At the r2SCAN+rVV10 level, a C atom (bonded to 2 O and C) of intact adsorbed acetic acid on amorphous Ta2O5 bearing 4.7 OH groups per square nanometer (coverage 0.79 per nm²) (remark: one small patch, and a learned potential made the glass; the surface is metastable, as it has a lower form; at best metastable, as a reacted form is lower) shows a C-O bond length (min) of 1.24 Å, a largest bonded C–O distance of 1.31 Å, a bonded C–C distance of 1.49 Å and a height above the topmost non-hydrogen atom of the adsorbate-free surface of -1.4 Å.